At the PBE+D3(BJ) level, a nanosheet of ordered InSe$_{0.5}$S$_{0.5}$ (P3m1, #156) (4 layers) shows an electron effective mass of 0.17 m_e.
According to PBE+D3(BJ), a nanosheet of ordered In$_{0.5}$Ga$_{0.5}$S (R3m, #160) (3 layers) has an electron effective mass of 0.21 m_e.